## MgGa2GeN4 (space group I-42m), (100) surface, 6.9 Å film
r2SCAN results
ionization potential (IP): 5.98 eV

## K₂NiF₆ (space group Fm-3m, cubic), (111)-oriented surface, t_film = 14.0 Å
r²SCAN+rVV10 results
ionization potential (IP): 8.13 eV

## RbLiRhF6 (space group P312), (11-20) surface, 5.3 Å film
r2SCAN results
ionization potential (IP): 7.31 eV

## LaOAt (space group P4/nmm), sheet, 1 layer
rev-vdW-DF2 results
ionization potential (IP): 6.13 eV

## Hf₃TiS₃Se₅ (space group Pm, monoclinic), sheet, 2-layer
TM results
ionization potential (IP): 5.69 eV

## RbAmO₂F₂ (space group R-3m, rhombohedral), (11-20)-oriented surface, t_film = 4.2 Å
HSE12s results
ionization potential (IP): 6.62 eV

## HfTi₂SiO₈ (space group Cmm2, orthorhombic), (100)-oriented surface, t_film = 9.6 Å
r2SCAN results
ionization potential (IP): 7.60 eV

## SrZnOTe (space group P63mc), (11-20) surface, 6.2 Å film
PBEsol results
ionization potential (IP): 4.82 eV

## SnGe (space group P2₁, monoclinic), (001)-oriented surface, 15.1 Å thick hydrogen-passivated film
LDA results
ionization potential (IP): 4.78 eV

## Ca₂SF₂ (space group P-3m1, trigonal), (10-11)-oriented surface, t_film = 9.0 Å
HISS results
ionization potential (IP): 2.96 eV

## FrCdI₃ (space group C2/m, monoclinic), (001)-oriented surface, t_film = 12.2 Å
r2SCAN results
ionization potential (IP): 6.12 eV

## Zr₂N₂Te (space group P6₃/mmc, hexagonal), (11-20)-oriented surface, t_film = 3.7 Å
PBEsol results
ionization potential (IP): 5.45 eV

## 6H-PbI₂, sheet, 2-layer
r²SCAN+D3(BJ) results
ionization potential (IP): 6.59 eV

## Ag₂InGaSe₂Te₂ (space group C2, monoclinic), (100)-oriented surface, t_film = 12.5 Å
HSE06 results
ionization potential (IP): 5.84 eV

## MgZn₃SeTe₃ (space group Cm, monoclinic), (010)-oriented surface, t_film = 6.4 Å
BEEF-vdW results
ionization potential (IP): 5.77 eV

## Ba₂CaWO₆ (space group C2/m, monoclinic), (010)-oriented surface, t_film = 5.9 Å
PBEsol results
ionization potential (IP): 4.99 eV